At the DFT-LDA level, a sheet of TiPtS3Te (remark: doubtful) shows an electronic density of states near the Fermi level (within about 0.4 eV) of 0.264 states/eV per atom.
According to HSE06@PBE, the antifluorite Li2S(110) surface in Fm-3m, cubic (10.1 Å thin film) has an ionization energy of 6.12 eV.
At the DFT (r2SCAN) level, mercury incorporated on the antimony sublattice in a sheet of ScSbSeTe2 (substitution level 1/7) (remark: doubtful) shows an energy of substitution of 0.20 eV.
At the LDA+U level, CaPbZrTiO6 in Pm, monoclinic (remark: doubtful) shows a directionally averaged hole effective mass (harmonic mean) of 3.797 m_e.